DFT results

When ordered GaP$_{0.8}$Sb$_{0.2}$ in R3m (external pressure of 3 GPa) is calculated with PET-MAD-S 1.6 (machine-learned potential) (remark: without LO-TO splitting), the highest phonon wavenumber at q = 0 (without LO–TO splitting) is 399 1/cm.